Computed values

At the DD-PBE0 level, H at an interstitial site in amorphous In-Ga-Zn oxide (In:Ga:Zn = 3:1:1 at. ratio) (remark: a learned potential made the glass; the activation energy is too high, to judge by measurements) shows a standard deviation over samples of the long-range migration barrier from the deepest site (charge +1) of 0.12 eV.